Computed values

We ran MACE-MPA-0 (machine-learned potential) on CuAgAl2O4 in I-4, No. 82 (remark: doubtful: the cell and its end members may not have kept one structure) and found that its energy relative to the composition-weighted average of AgAlO2 and CuAlO2 in their I-42d forms is 21.43 meV per atom.